Calculated properties

- TiO2 [I4/mmm]: hybrid DFT (HSE06) calculated Eg 3.11 eV; vs expt.: TiO2 (phase not stated): band gap 3.2 eV
- Ca5Sn2As6 [Pbam], no spin: DFT (r2SCAN) enthalpy of formation -1.04 eV/atom
- NaBa2O [Cmme]: r2SCAN+rVV10 minimum plasma energy ħω_p over all directions 2.07 eV, ħω_p (largest principal component) 2.65 eV, r.m.s. velocity on the Fermi surface 4.47 10⁵ m/s, resistivity–MFP product 39.8 10⁻¹⁶ Ω m², product of bulk resistivity and mean free path along the most favourable axis 33.0 10⁻¹⁶ Ω m², resistivity–mean free path product along the least favorable axis 49.3 10⁻¹⁶ Ω m²
- TaSe2S [P21/m]: r2SCAN+rVV10 density 7.60 g/cm3, energy relative to competing phases 31 meV/atom, atomisation energy per atom 5.01 eV/atom, DOS at EF 0.25 per eV per atom